Q: What does r2SCAN give for an O atom (bonded to 2 In and 1 Zn; 1.86 Å from the defect) at interstitial H (charge +1; as a hydroxyl; nearest metals Zn at 2.4 Å, Zn at 2.5 Å, Zn at 2.6 Å, In at 2.8 Å and In at 3.6 Å) in a-In–Ga–Zn–O with cation ratio In:Ga:Zn = 4:2:3 (remark: such values missed their lab check; a learned potential made the glass; includes a lasting rearrangement of the glass)?
A: The quadrupole coupling C_Q of ¹⁷O is 4.16 MHz and the field-gradient asymmetry η is 0.12.

Task: estimate the HSE06 result for oxygen interstitial defect in a-In-Zn-O, In/Zn = 1/5 (site geometry at q = 0: peroxide, O(1)–Zn 2.05 Å, O(1)–In 2.39 Å, O(2)–Zn 2.03, 2.22 Å) (remark: a learned potential made the glass; not checked against measurements, and a related check on crystals missed; the RPA puts such levels lower in energy; one site in one model).
Answer: transition level below conduction band (0/-2) 0.40 eV